Compound & System & Functional & Remark & Result \\
\hline
N on O's site near the interface of amorphous SiO2 on amorphous InGaZnO4 (model 2) & 3.5 Å into the amorphous InGaZnO4 from interface 1 & DFT-r2SCAN & one site in one model; the glass itself may hold the carrier; includes a wider rearrangement of the stack; an unsure charge correction; the same calculation in HSE06 missed its lab check & (+5/-1) charge transition level above the a-InGaZnO$_{4}$ VBM 1.22 eV \\
nitrogen substituting for oxygen near the interface of amorphous Al$_{2}$O$_{3}$ on amorphous InGaZnO$_{4}$ & within a-Al$_{2}$O$_{3}$, 5.2 Å beyond interface 2, first shell of 3 Al & TASK & one site in one model; a metastable level in HSE06; includes a wider rearrangement of the stack; not converged with the cell's size; an unsure charge correction; the same calculation in HSE06 missed its lab check & (+3/+2) charge transition level above the a-InGaZnO$_{4}$ VBM 1.10 eV \\
interstitial O near the interface of amorphous HfO2 on amorphous InGaZnO4 & 5.5 Å into the amorphous HfO2 from interface 2, bonded to 2 Hf + 1 O at charge +2, bonded to 3 Hf at charge -2 & HISS & one site in one model; the defect moves or rebonds away from this site; the same calculation in HSE06 missed its lab check & (+2/0) charge transition level above the a-InGaZnO$_{4}$ VBM 1.81 eV \\